Simulation summary

GaP (P63mc), slip by 1/3[-1-123] on (11-22), between atomic planes 1.23 Å apart / HSE06 on r²SCAN geometries (remark: not checked against measurements) / unstable stacking fault energy γ_usf with relaxation only normal to the slip plane 2139 mJ/m²
copper (Fm-3m), shear displacement of 1/2[110] across the (001) slip plane / LDA on r²SCAN geometries (remark: not checked against measurements) / unstable stacking fault energy γ_usf with relaxation only normal to the slip plane 925 mJ/m²
germanium (Fd-3m), shear displacement of 1/2[1-10] across the (111) slip plane, on the shuffle plane, 3% out-of-plane stretch, constant-stress work term included / HSE06 on r²SCAN geometries (remark: not checked against measurements; the cell has little or no gap) / γ_usf, relaxed parallel as well as perpendicular to the slip plane 1480 mJ/m²
IrAl (Pm-3m), shear displacement of 1/2[1-11] across the (110) slip plane, 2% biaxial tensile strain in the plane / r²SCAN (remark: not checked against measurements; the energy rises all the way to the end) / unstable stacking fault energy γ_usf with relaxation only normal to the slip plane 1612 mJ/m² / fraction of the full slip at which the generalized stacking fault energy peaks, relaxed only along the normal 1
NiGa (Pm-3m), shear displacement of 1/2[11-1] across the (112) slip plane / PBEsol on r²SCAN geometries (remark: not checked against measurements; the energy rises all the way to the end) / unstable stacking fault energy γ_usf with relaxation only normal to the slip plane 690 mJ/m²
V (Im-3m), slip by 1/2[1-11] on (110), under 2% compressive biaxial strain in the plane / PBEsol on r²SCAN geometries (remark: not checked against measurements) / unstable stacking fault energy γ_usf with relaxation only normal to the slip plane 726 mJ/m²
CuPd (Pm-3m), slip by 1/2[1-11] on (110) / RPBE on r²SCAN geometries (remark: not checked against measurements) / unstable stacking fault energy γ_usf with relaxation only normal to the slip plane 388 mJ/m² / GSFE at full slip (normal relaxation only) 142 mJ/m²
indium antimonide (F-43m), shear displacement of 1/6[11-2] across the (111) slip plane, glide-set plane, stretched 3% along the slip-plane normal, with the work term of that constant normal stress included in the energy / PBEsol on r²SCAN geometries (remark: not checked against measurements) / unstable stacking fault energy γ_usf with relaxation only normal to the slip plane 783 mJ/m² / GSFE at full slip (normal relaxation only) 32.6 mJ/m²